Computed values

PBEsol+SOC run on rock-salt SnSe [Fm-3m], Ir substituting for Sn, 1 in 16 finished: largest orbital moment on one atom, in size = 0.130 μB
rVV10+SOC run on Ag2RuBr6 [R-3], sheet, 1 layer (remark: doubtful: the k-mesh, or the interpolation on it, may be too coarse) finished: largest orbital moment on one atom, in size = 0.316 μB
PBEsol+SOC run on cubic BaZrO₃, cobalt substitutional on zirconium, 1-in-8 replacement finished: largest orbital moment on one atom, in size = 0.393 μB
LDA+U+SOC run on (10-10) hexagonal CsNiI₃ surface [No. 194], 6.8 Å thick (remark: not the ground state; doubtful: the cells may be in different spin or electronic states, so their differences needn't come from the stated change) finished: largest orbital moment on one atom, in size = 0.088 μB
PBEsol+SOC run on CoC4N2H4Cl2 [Cmmm] (remark: doubtful: differences from other cells or methods may come from unequal k-meshes, smearings or other settings) finished: largest orbital moment on one atom, in size = 0.235 μB
r²SCAN+SOC run on rhombohedral RbErO₂ [No. 166] (remark: doubtful: the cells may be in different spin or electronic states, so their differences needn't come from the stated change) finished: largest orbital moment on one atom, in size = 2.659 μB
PBEsol+SOC run on NiZrF6 [R-3], neutral Ni vacancy, 32-atom cell finished: largest orbital moment on one atom, in size = 0.219 μB
PBEsol+SOC run on monoclinic MgV₂O₆ [No. 12], scandium substitutional on vanadium, 1-in-6 replacement (remark: doubtful) finished: largest orbital moment on one atom, in size = 0.002 μB